Calculated properties

formula  space group  theory  ⟨q_Bader⟩(La) [e]  ⟨q_Bader⟩(Y) [e]  ⟨q_Bader⟩(Zr) [e]  ⟨q_Bader⟩(O) [e]
La2YZrO  P4/mmm, no. 123  r²SCAN+rVV10  0.67  1.14  -0.99  -1.49